Simulation summary

CdZn2S2Se in P63mc, neutral V_Se, vs. pure elements, 48 atoms/cell
functional: PBEsol+D3(BJ)
remark: doubtful: it includes the strain energy of another functional's geometry
E_form: 3.75 eV

Pt5Al3 in Pbam, Tl_Al (next to 2 Al and 10 Pt), 1 out of 12
functional: r2SCAN+rVV10
ΔE_sub: 2.75 eV

TaCoCuAl in P4mm, Ir_Co, 1 out of 8
functional: SevenNet-l3i5 (machine-learned potential)
ΔE_sub: -0.66 eV

A15 Ta3Au in Pm-3n, Nb_Au, 1 out of 8
functional: HSE
remark: doubtful: it includes the strain energy of another functional's geometry
ΔE_sub: -0.88 eV

B2 VRu in Pm-3m, Ag_V, 1 out of 16
functional: r²SCAN
density of states within about 0.4 eV of the Fermi energy: 1.219 states/eV per atom

RuNiCu9Al in P3m1
functional: GGA-PBEsol
density of states within about 0.4 eV of the Fermi energy: 0.613 states/eV per atom

ZrSnSSe3 in Pm
functional: LDA
remark: doubtful: it includes the strain energy of another functional's geometry
formation energy from the elements: -0.86 eV per atom

La2Au6Al in P-3m1, neutral Au_i, vs. pure elements, 27 atoms/cell
functional: r²SCAN
E_form: 0.86 eV

NbWTe4 in Cm, sheet, 1 layer
functional: r2SCAN+D3(BJ)
mean nearest-neighbour distance: 2.741 angstrom
separation of the outermost nuclei along the surface normal: 3.803 angstrom
lattice constant a: 3.594 angstrom
length of lattice vector b: 6.234 angstrom

HfTi5Nb2N8 in I4/mmm, neutral N interstitial, 32-atom cell, from the pure elements
functional: WC
remark: doubtful: it includes the strain energy of another functional's geometry
E_form: 2.85 eV

Mo3Co in Pm-3n, Ni_Co, 1 out of 8
functional: PET-OMat-S (machine-learned potential)
ΔE_sub: -0.13 eV

LaPtAs in P63/mmc, Al_Pt, 1 out of 8
functional: GGA-PBEsol
ΔE_sub: 1.82 eV